Simulation summary

| Compound | Symmetry | Method | Length of lattice vector a [Å] | c [Å] |
|---|---|---|---|---|
| Y2HfN3 | P-3m1 | r2SCAN | 3.345 | 8.307 |